First-principles data

hexafluoroacetylacetone (enol) adsorbed on amorphous SiO2 with 4.1 Si-CH3 per nm², molecularly adsorbed at 0.69 per nm²
functional: rev-vdW-DF2//r2SCAN+rVV10
remark: not checked against measurements; one small patch, and a learned potential made the glass; at best metastable, as a reacted form is lower in r2SCAN+rVV10
ΔE_ads (negative means binding): -0.50 eV

hydroxylated monoclinic HfO2(-111) with 2.3 terminal OH, 2.3 bridging OH and 2.3 H2O per nm², with C2H6 adsorbed, molecularly adsorbed at 0.76 per nm²
functional: rev-vdW-DF2//r2SCAN+rVV10
remark: not checked against measurements
ΔE_ads (negative means binding): -0.28 eV

Ni/Si-terminated NiSi(111) with adsorbed CHCNH2
functional: rev-vdW-DF2
remark: this method missed its lab check
binding energy to the surface (negative if bound): -3.22 eV
formation energy w.r.t. CH4(g) + NH3(g) + H2(g): 1.88 eV

SiMe3F adsorbed on hydroxylated anatase TiO2(001), with 4.7 terminal OH per nm², molecularly adsorbed at 0.78 per nm²
functional: ωB97M-V//r2SCAN+rVV10
remark: not checked against measurements; the real surface's reconstruction is left out
ΔE_ads (negative means binding): -0.63 eV